Simulation summary

Formula & Symmetry & System & observed & Method & Result \\
\hline
HfSn2S6 & C2/m & at 6 GPa & - & rev-vdW-DF2 & average volume per atom 20.4 Å3/atom \\
tetragonal lead titanium oxide & No. 99 & +1.2% uniaxial strain along [100] & unstrained PbTiO3 (P4mm): static permittivity = 200 (ceramic, approximate) & PBE & static dielectric constant κ 34.8 \\
TiMo$_{3}$CN$_{3}$ & No. 156 & - & - & PBE & DOS within ~0.4 eV of E$_{F}$ 0.459 states/eV per atom \\
2H-tungsten disulphide & No. 194 & - & - & vdW-DF-C09 & electron band mass 0.51 m_e \\